Calculated properties

* bixbyite In2O3 [Ia-3], Mg on In's site next to a vacancy of In, charge -1, spin 1/2, on the In site with 6 O at a mean 2.18 Å and the In site with 6 O at a mean 2.19 Å, about C1 symmetry, nucleus: In with 6 O at 2.09 to 2.49 Å, 3.33 Å from the atom with the most spin: r²SCAN on HSE06 geometries (remark: the isotropic part lacks core polarization) indium-115 isotropic HFC constant -36.5 MHz, anisotropic ¹¹⁵In hyperfine interaction constant b (A∥ = a + 2b) 0.81 MHz
* hydroxylated monoclinic ZrO2(-111) surface (4.5 bridging OH/nm²), Cl atom (in Cl3Hf; bonded to Hf) of the adsorbed product of the step O-H* + HfCl4 → O-HfCl3* + HCl, coverage 0.75 × 10¹⁴ cm⁻²: PBEsol ΔSCF on r²SCAN+rVV10 geometries (remark: not checked against measurements; the product may have lower forms) Cl 2p3/2 core-electron binding energy shift (ΔCEBE) relative to Cl bound to Hf in an isolated HfCl4 molecule -2.92 eV
* regular Si-Si bond with added N near the interface of nitrided SiO2 on Si(001), distance from interface 1 into the Si: 1.2 Å: HSE06 (remark: one site in one model; shallow levels aren't counted) equilibrium charge state at E_F = E_VBM of Si 0.00 e, thermodynamically stable charge state for E_F at the Si CBM -1 e
* rutile SnO2 [P42/mnm], H on O's site, charge +1: r²SCAN off-centre shift of hydrogen relative to the lattice site 0.01 Å
* InGaZnO4 in a low-density amorphous state at 4.75 g/cm³, O atom (bonded to 2 In and 1 Ga at 1.85 to 2.18 Å), quenched sample no. 3, free of defects: HSE06 on r²SCAN geometries (remark: such values missed their lab check; a learned potential made the glass) oxygen-17 quadrupolar coupling C_Q 5.95 MHz
* the gas-phase dissociation SiMe2F2⁺ → SiMe2F⁺ + F: ωB97M-V//ωB97X-D3(BJ) (remark: not checked against measurements) D(0 K) 3.10 eV
* bare Co(0001), ordered monolayer of the thiol C4H10S (R-SH → RS* + ½ H2, R = butyl), 4.76 molecules per nm², 1 per cell: optB88-vdW on rev-vdW-DF2 geometries (remark: not checked against measurements; uncertain by about 0.2 μB) ΔM_spin of the FM slab upon adsorption -0.7 μB per molecule
* WSi2 [I4/mmm], free-standing 1.36 nm thick (110) film, 6 atomic layers: r²SCAN (remark: this method missed its lab check on elements' work functions) electron work function 4.24 eV